{"formula": "V2SnSb", "sg": "#47", "case": "1 + 1 superlattice", "xc": "DFT (r2SCAN)", "mean nearest-neighbour (NN) distance of antimony for a coordination number of 6 [Å]": 2.747}
{"formula": "Sr2Li2BiSbTe6", "sg": "#2", "case": "2 + 2 superlattice", "xc": "hybrid DFT (HSE06)", "mean nearest-neighbour (NN) distance of antimony for a coordination number of 6 [Å]": 3.080}